Pd5Ge3(11-1) surface (C2/c, no. 15) / DFT (r2SCAN) (remark: perhaps lowered by a distortion) / surface formation energy: 1.06 J m-2
YTiNb2S6(0001) surface (P6322, no. 182) / DFT (r2SCAN) / surface formation energy: 1.07 J m-2
HfGe2N4(001) surface (P4122, no. 91) / DFT (r2SCAN) / surface formation energy: 1.51 J m-2
HfW3C4(01-15) surface (R3m, no. 160) / DFT (r2SCAN) / surface formation energy: 2.88 J m-2
AgTiTaO5(100) surface (C2/m, no. 12) / DFT (r2SCAN) / surface formation energy: 0.58 J m-2
Ba2AuO3(401) surface (Cmcm, no. 63) / r2SCAN+rVV10 (remark: may be polar) / surface formation energy: 0.90 J m-2
orthorhombic ZnGeN2 (Pna21), (110) surface / DFT (r2SCAN) (remark: may be polar) / surface formation energy: 1.95 J m-2
SrLaAlTaO5N (Imm2), (100) surface / DFT (r2SCAN) (remark: may be polar) / surface formation energy: 3.76 J m-2
Cs2AuH2 (I4/mmm), (116) surface / r2SCAN+rVV10 / surface formation energy: 0.19 J m-2
CdCN2 (R-3m), (11-20) surface / DFT (r2SCAN) / surface formation energy: 0.57 J m-2
GaSBr(010) surface (Pca21, no. 29) / r2SCAN+rVV10 / surface formation energy: 0.11 J m-2
TlBa6Lu2Ta3O18(116) surface (C2/m, no. 12) / DFT (r2SCAN) / surface formation energy: 1.25 J m-2
Tm3Pd3Ga8(123) surface (Immm, no. 71) / DFT (r2SCAN) / surface formation energy: 1.27 J m-2
CaY3CuAu3Si4(11-1) surface (C2/m, no. 12) / DFT (r2SCAN) / surface formation energy: 1.20 J m-2
Li3Sr4CuAs4(11-22) surface (P63/mmc, no. 194) / r2SCAN+rVV10 / surface formation energy: 0.93 J m-2
stannite Cu2HgSnSe4 (I-42m), (110) surface / DFT (r2SCAN) / surface formation energy: 0.39 J m-2
La4Be2Al2O11 (C2), (101) surface / DFT (r2SCAN) / surface formation energy: 1.30 J m-2
Na22Sb7S31(1-11) surface (P1, no. 1) / DFT (r2SCAN) (remark: perhaps lowered by a distortion) / surface formation energy: 0.27 J m-2
NaNi2GaO6(010) surface (Pmm2, no. 25), spin polarization neglected / r2SCAN+U+rVV10 / surface formation energy: 0.25 J m-2
Mg3Cu2(110) surface (P4132, no. 213) / DFT (r2SCAN) / surface formation energy: 1.05 J m-2
LiCu5P2S8(023) surface (Pm, no. 6) / DFT (r2SCAN) (remark: perhaps lowered by a distortion) / surface formation energy: 0.34 J m-2
Cu2PtGa (P4/mmm), (221) surface / r2SCAN+rVV10 / surface formation energy: 1.69 J m-2
Ra2P(0001) surface (R-3m, no. 166) / r2SCAN+D4 / surface formation energy: 0.23 J m-2
Mn5Pt5Sb4(110) surface (I-4, no. 82) / DFT (r2SCAN) / surface formation energy: 0.59 J m-2
ordered SnSb0.5As0.5(0001) surface (R-3m, no. 166) / r2SCAN+rVV10 / surface formation energy: 0.36 J m-2
Al5As3S3(130) surface (I212121, no. 24) / r2SCAN+rVV10 (remark: may be polar) / surface formation energy: 0.91 J m-2
NbPt5Si2(001) surface (P4/mcc, no. 124) / r2SCAN+rVV10 (remark: perhaps lowered by a distortion) / surface formation energy: 1.96 J m-2
TiMoN2(013) surface (Imm2, no. 44) / DFT (r2SCAN) / surface formation energy: 2.88 J m-2
Ra3Hf8N12 (P-3m1), (0001) surface / DFT (r2SCAN) / surface formation energy: 0.07 J m-2
ZrW4Al (P4/nmm), (001) surface / DFT (r2SCAN) / surface formation energy: 1.15 J m-2
La4O4TeSe(001) surface (P4/mmm, no. 123) / DFT (r2SCAN) / surface formation energy: 0.72 J m-2
Co3Ni2BeGe3(10-12) surface (P63/mcm, no. 193) / DFT (r2SCAN) / surface formation energy: 1.38 J m-2